Simulation summary

## chromium germanium telluride, freestanding sheet, using the CrSiTe3 cell parameters
HSE03 results
electron affinity: 4.25 eV